Within r2SCAN, ZrPt2Zn in Pmmn is found to have an absorptive part of the interband relative permittivity at 0.5 eV of 30, an absorptive part of the interband relative permittivity at 0.75 eV of 23, an absorptive part of the interband relative permittivity at 1 eV of 27, an absorptive part of the interband relative permittivity at 1.25 eV of 30, an absorptive part of the interband relative permittivity at 1.5 eV of 24 and an absorptive part of the interband relative permittivity at 2 eV of 22.
Ca3Zn2Sb4 in C2/m was studied in r²SCAN+rVV10, where its absorptive part of the interband relative permittivity at 0.5 eV equals 5.4, its absorptive part of the interband relative permittivity at 0.75 eV equals 2.7, its absorptive part of the interband relative permittivity at 1 eV equals 2.6, its absorptive part of the interband relative permittivity at 1.25 eV equals 2.7, its absorptive part of the interband relative permittivity at 1.5 eV equals 3.5 and its absorptive part of the interband relative permittivity at 2 eV equals 6.7.
Within r2SCAN, Sc3SiC3 in Cmcm is found to have an absorptive part of the interband relative permittivity at 3 eV of 7.9 and an absorptive part of the interband relative permittivity at 5 eV of 7.9.
Within r2SCAN, Sc3Zr2Ag in P4/mmm is found to have an absorptive part of the interband relative permittivity at 3 eV of 11 and an absorptive part of the interband relative permittivity at 5 eV of 4.9.
Within r2SCAN, Sc3Ag4Al4 in Immm is found to have an absorptive part of the interband relative permittivity at 3 eV of 11 and an absorptive part of the interband relative permittivity at 5 eV of 7.6.
ScMg5Au6 in Immm was studied in r2SCAN, where its absorptive part of the interband relative permittivity at 0.5 eV equals 125, its absorptive part of the interband relative permittivity at 0.75 eV equals 78, its absorptive part of the interband relative permittivity at 1 eV equals 44, its absorptive part of the interband relative permittivity at 1.25 eV equals 31, its absorptive part of the interband relative permittivity at 1.5 eV equals 20 and its absorptive part of the interband relative permittivity at 2 eV equals 13.
Within r²SCAN+rVV10, Ba2MnS4 in I4/mmm is found to have an absorptive part of the interband relative permittivity at 3 eV of 4.2 and an absorptive part of the interband relative permittivity at 5 eV of 4.7.
Within r2SCAN, Mg6AgIn in P-6m2 is found to have an absorptive part of the interband relative permittivity at 3 eV of 5.7 and an absorptive part of the interband relative permittivity at 5 eV of 0.99.
RhIrGa4 in I41/amd was studied in r2SCAN, where its absorptive part of the interband relative permittivity at 3 eV equals 10 and its absorptive part of the interband relative permittivity at 5 eV equals 4.0.
Within r2SCAN, Sr2Sc2Ge2O in I4/mmm is found to have an absorptive part of the interband relative permittivity at 3 eV of 10 and an absorptive part of the interband relative permittivity at 5 eV of 5.0.
Within r2SCAN, V2Co3Si in P63/mmc is found to have an absorptive part of the interband relative permittivity at 3 eV of 21 and an absorptive part of the interband relative permittivity at 5 eV of 8.6.
NbPd4Cu in C2/m was studied in r2SCAN, where its absorptive part of the interband relative permittivity at 3 eV equals 26 and its absorptive part of the interband relative permittivity at 5 eV equals 6.7.
Within r2SCAN, Mg8Ag2Sn in C2/m is found to have an absorptive part of the interband relative permittivity at 0.5 eV of 143, an absorptive part of the interband relative permittivity at 0.75 eV of 81, an absorptive part of the interband relative permittivity at 1 eV of 52, an absorptive part of the interband relative permittivity at 1.25 eV of 40, an absorptive part of the interband relative permittivity at 1.5 eV of 31 and an absorptive part of the interband relative permittivity at 2 eV of 17.
Within r2SCAN, HfZr2AuN in P4/mmm is found to have an absorptive part of the interband relative permittivity at 0.5 eV of 4.0, an absorptive part of the interband relative permittivity at 0.75 eV of 17, an absorptive part of the interband relative permittivity at 1 eV of 29, an absorptive part of the interband relative permittivity at 1.25 eV of 20, an absorptive part of the interband relative permittivity at 1.5 eV of 17 and an absorptive part of the interband relative permittivity at 2 eV of 22.
Within r²SCAN+rVV10, Hf4BTe5 in C2/m is found to have an absorptive part of the interband relative permittivity at 3 eV of 7.9 and an absorptive part of the interband relative permittivity at 5 eV of 11.
Y2Ga3Sn3 in Pmmm was studied in r2SCAN, where its absorptive part of the interband relative permittivity at 3 eV equals 13 and its absorptive part of the interband relative permittivity at 5 eV equals 6.6.
Within r2SCAN, LaAgAuIn in F-43m is found to have an absorptive part of the interband relative permittivity at 3 eV of 8.8 and an absorptive part of the interband relative permittivity at 5 eV of 6.9.
Zr8Sn4CN3 in P-3m1 was studied in r2SCAN, where its absorptive part of the interband relative permittivity at 3 eV equals 13 and its absorptive part of the interband relative permittivity at 5 eV equals 9.0.
Within r²SCAN+rVV10, CuZr4Te8 in F-43m is found to have an absorptive part of the interband relative permittivity at 0.5 eV of 5.5, an absorptive part of the interband relative permittivity at 0.75 eV of 10, an absorptive part of the interband relative permittivity at 1 eV of 10, an absorptive part of the interband relative permittivity at 1.25 eV of 14, an absorptive part of the interband relative permittivity at 1.5 eV of 15 and an absorptive part of the interband relative permittivity at 2 eV of 8.4.
Within r2SCAN, Sc4Rh2Ag in R-3m is found to have an absorptive part of the interband relative permittivity at 0.5 eV of 38, an absorptive part of the interband relative permittivity at 0.75 eV of 33, an absorptive part of the interband relative permittivity at 1 eV of 24, an absorptive part of the interband relative permittivity at 1.25 eV of 25, an absorptive part of the interband relative permittivity at 1.5 eV of 21 and an absorptive part of the interband relative permittivity at 2 eV of 12.
Within r2SCAN, NbWAl6 in P4/mmm is found to have an absorptive part of the interband relative permittivity at 0.5 eV of 39, an absorptive part of the interband relative permittivity at 0.75 eV of 15, an absorptive part of the interband relative permittivity at 1 eV of 8.9, an absorptive part of the interband relative permittivity at 1.25 eV of 8.4, an absorptive part of the interband relative permittivity at 1.5 eV of 7.9 and an absorptive part of the interband relative permittivity at 2 eV of 25.
Within r2SCAN, Ti6BP2 in P-62m is found to have an absorptive part of the interband relative permittivity at 3 eV of 16 and an absorptive part of the interband relative permittivity at 5 eV of 9.4.
Within r2SCAN, ScNi2In in P63/mmc is found to have an absorptive part of the interband relative permittivity at 0.5 eV of 39, an absorptive part of the interband relative permittivity at 0.75 eV of 14, an absorptive part of the interband relative permittivity at 1 eV of 14, an absorptive part of the interband relative permittivity at 1.25 eV of 19, an absorptive part of the interband relative permittivity at 1.5 eV of 20 and an absorptive part of the interband relative permittivity at 2 eV of 16.
Within r2SCAN, Ta2WMn in Pmma is found to have an absorptive part of the interband relative permittivity at 3 eV of 20 and an absorptive part of the interband relative permittivity at 5 eV of 18.
Within r2SCAN, TiCoNiGa in F-43m is found to have an absorptive part of the interband relative permittivity at 3 eV of 22 and an absorptive part of the interband relative permittivity at 5 eV of 10.
Within r2SCAN, Pd6Si2B in P-62m is found to have an absorptive part of the interband relative permittivity at 0.5 eV of 44, an absorptive part of the interband relative permittivity at 0.75 eV of 16, an absorptive part of the interband relative permittivity at 1 eV of 8.8, an absorptive part of the interband relative permittivity at 1.25 eV of 10, an absorptive part of the interband relative permittivity at 1.5 eV of 12 and an absorptive part of the interband relative permittivity at 2 eV of 15.
Ba6RhAu in C2/m was studied in r²SCAN+rVV10, where its absorptive part of the interband relative permittivity at 3 eV equals 6.0 and its absorptive part of the interband relative permittivity at 5 eV equals 2.2.
Within r2SCAN, MgPtAu2 in I-4m2 is found to have an absorptive part of the interband relative permittivity at 0.5 eV of 4.4, an absorptive part of the interband relative permittivity at 0.75 eV of 6.5, an absorptive part of the interband relative permittivity at 1 eV of 18, an absorptive part of the interband relative permittivity at 1.25 eV of 33, an absorptive part of the interband relative permittivity at 1.5 eV of 26 and an absorptive part of the interband relative permittivity at 2 eV of 17.
YB4 in P4/mbm was studied in r2SCAN, where its absorptive part of the interband relative permittivity at 0.5 eV equals 53, its absorptive part of the interband relative permittivity at 0.75 eV equals 44, its absorptive part of the interband relative permittivity at 1 eV equals 28, its absorptive part of the interband relative permittivity at 1.25 eV equals 14, its absorptive part of the interband relative permittivity at 1.5 eV equals 9.4 and its absorptive part of the interband relative permittivity at 2 eV equals 7.3.
NiRhB in C2/m was studied in r2SCAN, where its absorptive part of the interband relative permittivity at 0.5 eV equals 75, its absorptive part of the interband relative permittivity at 0.75 eV equals 73, its absorptive part of the interband relative permittivity at 1 eV equals 54, its absorptive part of the interband relative permittivity at 1.25 eV equals 36, its absorptive part of the interband relative permittivity at 1.5 eV equals 24 and its absorptive part of the interband relative permittivity at 2 eV equals 17.
Within r2SCAN, Ba2Au6SiBi in R-3m is found to have an absorptive part of the interband relative permittivity at 0.5 eV of 46, an absorptive part of the interband relative permittivity at 0.75 eV of 34, an absorptive part of the interband relative permittivity at 1 eV of 27, an absorptive part of the interband relative permittivity at 1.25 eV of 32, an absorptive part of the interband relative permittivity at 1.5 eV of 26 and an absorptive part of the interband relative permittivity at 2 eV of 18.
Within r2SCAN, ScNi6Ge6 in Immm is found to have an absorptive part of the interband relative permittivity at 3 eV of 13 and an absorptive part of the interband relative permittivity at 5 eV of 13.